{"formula": "L12 Al3Sc", "case": "manganese substituting for aluminum", "xc": "PBEsol", "remark": "not checked against measurements", "dE_f/dε for uniaxial stress ∥ [100] (ε > 0 in tension, max. over orientations) [meV/%]": 10}